At the DFT-r2SCAN level, the (11-20) surface of LaNi2In (space group P63/mmc) (11.0 Å film) shows a DOS near EF (about ±0.2 eV) of 0.678 states/eV per atom. At the rMS-RPBEl level, the (010) surface of HfIrAl2 (space group Cmcm) (19.1 Å film) shows a DOS near EF (about ±0.2 eV) of 0.339 states/eV per atom. At the DFT-r2SCAN level, a (100)-oriented film of Mg2BaGe2 (slab thickness of about 9 Å) shows a DOS near EF (about ±0.2 eV) of 0.286 states/eV per atom. According to HISS, the (100) GaTi3 surface (space group Pmmn, No. 59) (9.2 Å thick) has a DOS near EF (about ±0.2 eV) of 0.533 states/eV per atom. According to DFT-PBEsol, the (11-20) Zn2Ag2CaBa surface (space group P-3m1, No. 164) (9.3 Å thick) has a DOS near EF (about ±0.2 eV) of 0.627 states/eV per atom. At the DFT-r2SCAN level, the (110) surface of Fe6Co (space group I4/mmm) (5.9 Å film) shows a DOS near EF (about ±0.2 eV) of 0.847 states/eV per atom, a near-EF spin polarization of -67.45 % and a largest local spin magnetic moment μ_spin of 3.054 μ_B. According to DFT-r2SCAN, Zn2Ni6N (space group Fm-3m, No. 225) has a DOS near EF (about ±0.2 eV) of 0.642 states/eV per atom. According to DFT-r2SCAN, a (100)-oriented film of Ga2Ru2La2C (film thickness ~13 Å, plane indexed on the ordered lattice) has a DOS near EF (about ±0.2 eV) of 0.588 states/eV per atom. At the PBEsol+SOC level, Co2NiAl (space group I-4m2) shows a DOS near EF (about ±0.2 eV) of 0.933 states/eV per atom, a largest local spin magnetic moment μ_spin of 1.368 μ_B and a maximum on-site orbital magnetic moment (absolute value) of 0.069 μ_B. According to DFT-PBEsol, the (100) surface of Ti2Bi (space group I4/mmm) (6.1 Å film) has a DOS near EF (about ±0.2 eV) of 1.687 states/eV per atom. According to rMS-RPBEl, the (010) surface of TiNbRu3Al (space group Amm2) (4.3 Å film) has a DOS near EF (about ±0.2 eV) of 0.660 states/eV per atom. According to mBEEF, MoZr2Mg (space group P4/mmm, No. 123) has a DOS near EF (about ±0.2 eV) of 0.917 states/eV per atom and an avg. Fermi velocity vF of 3.333 10⁵ m/s. According to DFT-HSE06, a (101)-oriented film of Mn3N2 (~11 Å thick, outermost Mn replaced by Co) has a DOS near EF (about ±0.2 eV) of 0.215 states/eV per atom, a near-EF spin polarization of 7.66 % and a largest local spin magnetic moment μ_spin of 3.273 μ_B. At the DFT-HSE06 level, the (001) Pt8Ta surface (space group I4/mmm, No. 139) (5.9 Å thick) shows a DOS near EF (about ±0.2 eV) of 0.648 states/eV per atom. At the DFT-HSE06 level, the (100) Ni3Rh surface (space group Pmmn, No. 59) (8.2 Å thick) (remark: doubtful: the run may have ended in a false, metastable or unconverged electronic or spin state) shows a DOS near EF (about ±0.2 eV) of 0.299 states/eV per atom, a near-EF spin polarization of -12.27 % and a largest local spin magnetic moment μ_spin of 1.172 μ_B. At the BEEF-vdW level, the (101) surface of Ba5Sr4Mg (space group P4/mmm) (12.9 Å film) shows a DOS near EF (about ±0.2 eV) of 1.675 states/eV per atom. At the HSE03+SOC level, the (110) Pt2Ta surface (space group I4/mmm, No. 139) (7.2 Å thick) shows a DOS near EF (about ±0.2 eV) of 0.501 states/eV per atom. At the DFT-r2SCAN level, a (100) film of TaNb2W2Mo (about 10 Å thick (on the ordered crystal's own axes)) shows a DOS near EF (about ±0.2 eV) of 1.182 states/eV per atom. At the DFT-PBEsol level, the (100) Ru2Mg2P surface (space group P4/mbm, No. 127) (12.0 Å thick) shows a DOS near EF (about ±0.2 eV) of 0.442 states/eV per atom. At the rev-vdW-DF2 level, ZnW2Ti3 (space group P4/mmm, No. 123) shows a DOS near EF (about ±0.2 eV) of 1.205 states/eV per atom. According to DFT-r2SCAN, Ti2WCu (space group P4/mmm) has a DOS near EF (about ±0.2 eV) of 0.918 states/eV per atom and an avg. Fermi velocity vF of 3.485 10⁵ m/s. According to DFT-r2SCAN, a (001)-oriented film of Sn2Lu (~8 Å thick, outermost Lu replaced by Sc) has a DOS near EF (about ±0.2 eV) of 0.479 states/eV per atom. At the DFT-PBEsol level, the (10-11) Cr7Mo6 surface (space group R-3m, No. 166) (8.2 Å thick) shows a DOS near EF (about ±0.2 eV) of 1.196 states/eV per atom. According to DFT-PBEsol, the (10-10) Al3AuLa3Si2 surface (space group P-62m, No. 189) (6.2 Å thick) has a DOS near EF (about ±0.2 eV) of 0.434 states/eV per atom.